First-principles data

2H-tantalum disulfide by r2SCAN+rVV10 => net magnetization 0.00 μB/atom
Y2Po3O9 (C2, No. 5) by r2SCAN => net magnetization 0.00 μB/atom
InLu2C (P6_3/mmc, No. 194) by PBEsol => net magnetization 0.00 μB/atom
CuBiLi2Cl6 (R3, No. 146) by r2SCAN+rVV10 => net magnetization 0.00 μB/atom
Rb2AgPdCl5 (I4mm) by HSE06 => net magnetization 0.00 μB/atom
CdPtSr (Pnma, No. 62) by r2SCAN => net magnetization 0.00 μB/atom
CaCoN (P42/mmc) by r2SCAN => net magnetization 0.00 μB/atom
Li2WO4 (lithium tungstate) (P2_12_12_1, No. 19) by r2SCAN => net magnetization 0.00 μB/atom
SnWO4 (Pnma) by r2SCAN+rVV10 => net magnetization 0.00 μB/atom
BiPbHf6 (Pm-3, No. 200) by PBEsol => net magnetization 0.00 μB/atom
CaSbIO7 (Imma) by r2SCAN+rVV10 => net magnetization 0.00 μB/atom
PrPd2In (P63/mmc) by r2SCAN+rVV10 (remark: 4f moments left out) => net magnetization 0.00 μB/atom
2H-NbLiSe2 by r2SCAN => net magnetization 0.00 μB/atom
ZnCu3Li2 (P-3m1, No. 164) by r2SCAN => net magnetization 0.00 μB/atom
AlLiCs2Cl6 (P-3m1, No. 164) by r2SCAN+rVV10 => net magnetization 0.00 μB/atom
Sn17In2 (C2, No. 5) by r2SCAN => net magnetization 0.00 μB/atom
TaLiN2 (R-3m, No. 166) by optB86b-vdW => net magnetization 0.00 μB/atom
Nb2B2O11C2 (Cm, No. 8) by r2SCAN+rVV10 => net magnetization 0.00 μB/atom
PbRb2F4 (I4/mmm, No. 139) by r2SCAN+rVV10 => net magnetization 0.00 μB/atom
CuSrAs (P6_3/mmc, No. 194) by r2SCAN+rVV10 => net magnetization 0.00 μB/atom
L12 Rh3Nb by r2SCAN => net magnetization 0.00 μB/atom
InCsSiS4 (I-4, No. 82) by r2SCAN+rVV10 => net magnetization 0.00 μB/atom
HfTi4Ru3 (Im-3m) by r2SCAN (remark: the magnetic order is undecided) => net magnetization 0.16 μB/atom
Bi2SnAgRb4 (Pma2, No. 28) by r2SCAN+rVV10 => net magnetization 0.00 μB/atom
ZrPoO4 (C2/c, No. 15) by r2SCAN => net magnetization 0.00 μB/atom
KLi2SbS4 (I-42m) by r2SCAN => net magnetization 0.00 μB/atom
Y2SbTe5 (Amm2, No. 38) by PBEsol => net magnetization 0.00 μB/atom
Be2K2TeS4 (Cmcm, No. 63) by r2SCAN+rVV10 => net magnetization 0.00 μB/atom
Ni9Zn3Na4O16 (P-1, No. 2) by r2SCAN (remark: the magnetic order is undecided) => net magnetization 0.19 μB/atom
Cu4TlS3 (P4/mmm, No. 123) by r2SCAN => net magnetization 0.00 μB/atom
Sr3GeO (Pnma, No. 62) by r2SCAN+rVV10 => net magnetization 0.00 μB/atom
Sn2K (Imma, No. 74) by r2SCAN => net magnetization 0.00 μB/atom